Calculated properties

When FeCo$_{5}$Pd$_{2}$N$_{2}$ (space group No. 139) is calculated with r2SCAN meta-GGA, the magnetic moment is 1.24 μ_B/atom. When Co$_{2}$Sb$_{2}$O$_{5}$ (space group No. 14) is calculated with r2SCAN+U+rVV10, the largest site-resolved magnetic moment is 2.48 μ_B, the μ$_{0M}$ is 0.00 T and the energy of the lowest non-ferromagnetic order relative to the ferromagnetic state is -56 meV per magnetic atom.